- Ba3Li2ZnCd3Ga6 (space group C2): PET-OMAD-S (machine-learned potential) polycrystalline transverse sound velocity 1.719 km s⁻¹, θD from elastic constants 199.9 K
- Hf2Bi3Sb3 (space group Cm): PET-OMat-S (machine-learned potential) polycrystalline transverse sound velocity 1.528 km s⁻¹, θD from elastic constants 170.2 K
- ZnCd2S2Te (space group Cm): PBEsol polycrystalline transverse sound velocity 1.937 km s⁻¹, θD from elastic constants 220.4 K
- ordered Sr0.5Ca1.5Si0.5Ge0.5 (space group Pm): PET-OMat-S+D3(BJ) (machine-learned potential) polycrystalline transverse sound velocity 2.746 km s⁻¹, θD from elastic constants 298.6 K